First-principles data

[r2SCAN] ZnMn2O4 [I41/amd]: computed lowest direct bandgap = 1.32 eV [experiment: band gap 1.7 eV (spinel, p-type)]
[r2SCAN] niobium nitride Nb2N3 [Pnma, #62]: shear modulus = 146 GPa, E = 381 GPa